When kotoite (Mg3B2O6) is calculated with WC, the calculated VBM–CBM gap is 5.3 eV.

When MgTiSe3 (magnesium titanium selenide) (P4mm, tetragonal) is calculated with GW (G0W0@PBE), the calculated VBM–CBM gap is 1.9 eV.